{"formula": "Li4Sr3Ge2N6", "sg": "C2/m", "case": "C substituting for N (5-fold site), 1 in 18", "xc": "r²SCAN", "net μ_spin per cell [Bohr magnetons]": 1, "maximum site-projected spin moment [Bohr magnetons]": 0.461}
{"formula": "Mg2SiO4", "sg": "Fddd", "case": "Al substituting for Si, 1 in 4", "xc": "EV93", "net μ_spin per cell [Bohr magnetons]": 0.998, "maximum site-projected spin moment [Bohr magnetons]": 0.133}
{"formula": "manganese zinc tungsten oxide (MnZn₂WO₆)", "sg": "R3", "case": "Bi atom occupying a Mn lattice site, 1 in every 4 substituted", "xc": "r²SCAN+rVV10", "remark": "not the ground state", "net μ_spin per cell [Bohr magnetons]": 14, "maximum site-projected spin moment [Bohr magnetons]": 4.241}
{"formula": "CdZnGeO₄", "sg": "I2₁2₁2₁", "case": "neutral Ge vacancy, simulation box of 28 atoms", "xc": "r²SCAN", "net μ_spin per cell [Bohr magnetons]": 4}